Nb4PbGaC2 (P-6m2); PET-MAD-S 1.6 (machine-learned potential); elastic modulus C44: 82.71 GPa; Poisson's ratio (Voigt–Reuss–Hill average): 0.298; aggregate compressional wave velocity VP: 5.218 km/s; transverse sound velocity vt of the polycrystalline aggregate: 2.799 km/s; Debye temperature from elastic constants: 372.9 K
Ca2Rh3Zn (R-3m), +1% [0001] uniaxial strain; PBEsol; near-Fermi-level density of states (DOS, window half-width ≈ 0.2 eV): 0.931 states/eV per atom; E_strained − E_unstrained: 0.902 meV per atom; uniaxial stress (tension positive): 1.607 GPa
Mg5S3Se2 (Cm); rSCAN; calculated min. direct gap: 3.538 eV
MnFe5Al4 (P4/mmm); PBEsol (remark: doubtful); near-Fermi-level density of states (DOS, window half-width ≈ 0.2 eV): 1.116 states/eV per atom; spin polarization ratio near the Fermi energy: 32.51 %; maximum site-projected spin moment: 1.854 Bohr magnetons; E_MAE (easy axis > 0): -0.010 meV per atom; magnetocrystalline anisotropy energy density (positive for an easy axis): -0.146 MJ/m³; orbital contribution to the magnetic moment of the most magnetic element: 0.013 Bohr magnetons
NaSr4Ta3O12 (Im-3m); r2SCAN; E_form: -3.14 eV per atom
FePtNi4 (Cmmm), +3% (100) biaxial strain; PBEsol; net magnetization: 0.97 μB per atom
NiAgCu2 (P2/m); SevenNet-0 (machine-learned potential); bulk elastic modulus: 131 GPa
GdGa2Sb (P4/mmm); r2SCAN; E_form: -0.51 eV per atom